Computed values

| compound | symmetry | method | formation energy [eV/atom] |
|---|---|---|---|
| BaBi2O4S2 | C2, no. 5 | DFT (LDA) | -1.29 |
| AgZn2Zr | Fm-3m, no. 225 | DFT (LDA) | -0.22 |